Calculated properties

According to mBEEF, orthorhombic CaBe [No. 51] (remark: doubtful: it includes the strain energy of another functional's geometry) has an energy of mixing from Be and Ca in the P63/mmc structure of 313.1 meV/atom.